Computed values

Formula, Symmetry, Method, Remark, Highest LO frequency of the IR-active modes [cm⁻¹]
Cd1 F6 Rh1, "R-3, no. 148", r²SCAN and HSE06, -, 663
Cd1 Cu2 S2 Se2 Si1, "C2, no. 5", r²SCAN, -, 507
Ca1 N1 Nb1 O2, "Pmc21, no. 26", r²SCAN, -, 984
I1 O6 Pb1 Rb1, "P6322, no. 182", r²SCAN, -, 686
CaGa2P2, P63/mmc, r²SCAN, -, 361
B1 F6 In1 Sr1, "P1, no. 1", r²SCAN and r²SCAN+rVV10, -, 1162
Co1 In1 S3 Ti1, "P21/m, no. 11", r²SCAN and PBEsol+U, -, 392
F2 O2 U1, "R-3m, no. 166", r²SCAN and r²SCAN+rVV10, -, 1054
C3 Cs1 N3 O1, "P21/c, no. 14", r²SCAN, -, 2272
P1 S1 Sc1 Se3, "P-1, no. 2", r²SCAN and r²SCAN+rVV10, -, 535
Ge1 Te4 Zn2, "I-42m, no. 121", r²SCAN and r²SCAN+rVV10, -, 233
Sr5(PO4)3F, P63/m, r²SCAN, -, 1106
orpiment (As2S3), "P21/c, no. 14", r²SCAN and r²SCAN+rVV10, -, 396
LaZn3P3, P63/m, r²SCAN, has imaginary modes, 379
Cu1 F4 K2, "Cmce, no. 64", r²SCAN and HSE06, -, 526
Cu1 Fe2 In1 Se4, "I-42m, no. 121", r²SCAN+U and PBEsol+U, -, 241
Cu1 F5 Sr1, "C2/c, no. 15", r²SCAN and HSE06, -, 639
α-Cs2CdI4, "P21/m, no. 11", r²SCAN and r²SCAN+rVV10, -, 168
SrMgCoF6, P-31c, r²SCAN+U and HSE06, -, 535
Cu2MoS4, P-42m, r²SCAN and r²SCAN+rVV10, -, 471
Cl2 O3 Si1 Sr2, "I4/m, no. 87", r²SCAN, -, 1063
MnVSbO6, Pbcn, r²SCAN+U and HSE06, -, 877
CaY2RhO6, P21/c, PBEsol+U, -, 673
Mn1 O6 Sr2 Ti1, "Fm-3m, no. 225", r²SCAN+U and HSE06, -, 791